{"compound": "GaSe2", "space_group": "P-1", "method": "r²SCAN+rVV10", "elastic shear modulus [GPa]": 13.2, "tensile modulus [GPa]": 33.0, "negative ratio of transverse to axial strain": 0.25, "ρ [g/cc]": 4.73, "bulk modulus [GPa]": 14.9, "universal anisotropy factor A_U": 5.1}
{"compound": "Cu-Au-Al compound Cu3Au4Al2", "space_group": "C2/m", "method": "r2SCAN", "mean atomic volume [Å3/atom]": 14.8}
{"compound": "Ca-Ni-Ga compound CaNiGa3", "space_group": "I4mm", "method": "r2SCAN", "unscreened Drude ħω_p [eV]": 5.94, "lowest bare plasma energy over all polarisations [eV]": 5.88, "energy of the lowest plasmon mode [eV]": 13.67, "−Re(ε)/Im(ε) at a wavelength of 633 nm": 0.70, "solar absorptance of an opaque sample [%]": 34, "daylight transmittance of a 10 nm film [%]": 34}
{"compound": "IBrCl", "space_group": "P1", "method": "r²SCAN+rVV10", "n-type DOS effective mass [m_0]": 12, "CB effective density of states at 300 K [cm^-3]": 9.9e+20, "gap to the next-higher conduction band [eV]": 0.17, "effective hole mass [m_0]": 0.83, "density-of-states mass m_d* for holes [m_0]": 2.3, "valence band effective density of states N_v at 300 K [cm^-3]": 8.5e+19}
{"compound": "Fe-Rh-Ga compound FeRh3Ga2", "space_group": "P-3m1", "method": "r2SCAN", "interband part of Im ε(ω) at a photon energy of 3 eV": 18, "interband part of Im ε(ω) at a photon energy of 5 eV": 6.2}
{"compound": "C3H8AgN5S3", "space_group": "C2/c", "method": "r²SCAN+rVV10", "Ag 4d orbital occupancy per atom": 9.9, "Ag 4d-band center vs. VBM (occupied states) [eV]": -2.65, "C 2p orbital occupancy per atom": 2.0, "C 2p-band center vs. VBM (occupied states) [eV]": -5.57, "N 2p orbital occupancy per atom": 4.0, "N 2p-band center vs. VBM (occupied states) [eV]": -5.60}
{"compound": "PbSn2Se3 (lead tin selenide)", "space_group": "P-3m1", "method": "r²SCAN+rVV10", "EFG asymmetry parameter η at the Pb site": 0.00, "electric field gradient V_zz at Sn [×10²¹ V/m²]": 0.17, "EFG asymmetry parameter η at the Sn site": 0.00}
{"compound": "MgAlCrO4 spinel", "space_group": "Imma", "method": "r²SCAN+U", "electric field gradient V_zz at Mg [×10²¹ V/m²]": 0.38, "EFG asymmetry parameter η at the Mg site": 0.29, "modulus of the magnesium nuclear quadrupole coupling e²Qq/h [MHz]": 1.84, "highest NQR transition frequency for Mg [MHz]": 0.543, "electric field gradient V_zz at Al [×10²¹ V/m²]": -0.69, "EFG asymmetry parameter η at the Al site": 0.87}
{"compound": "Rb2CaCd2Te4 (rubidium calcium cadmium telluride)", "space_group": "C2/m", "method": "r²SCAN+rVV10", "n-type DOS effective mass [m_0]": 0.47, "CB effective density of states at 300 K [cm^-3]": 8.1e+18, "gap to the next-higher conduction band [eV]": 0.18, "effective hole mass [m_0]": 0.72, "density-of-states mass m_d* for holes [m_0]": 1.4, "valence band effective density of states N_v at 300 K [cm^-3]": 4.1e+19}
{"compound": "CaTeO4 (calcium tellurate)", "space_group": "P2/c", "method": "r2SCAN", "effective mass of electrons along the ab-plane normal [m_0]": 0.53, "effective electron mass in the b direction [m_0]": 0.53, "electron effective mass m_e* along the a direction [m_0]": 0.66}
{"compound": "KVSe2 (potassium vanadium selenide)", "space_group": "R-3m", "method": "r2SCAN", "nearest-neighbour V–Se distance [Å]": 2.62, "nearest-neighbour K–Se distance [Å]": 3.23}
{"compound": "Ba2GeTe2Se2", "space_group": "P21/m", "method": "r²SCAN+rVV10", "elastic tensor component C46 [GPa]": -2.0}